Within HSE, Hf2Zr4Si3 [Amm2, orthorhombic] is found to have an incompressibility of 140 GPa.

ordered In0.2Ga0.8P0.8As0.2 [Cm, monoclinic] was studied in GGA-PBEsol, where its incompressibility equals 77 GPa.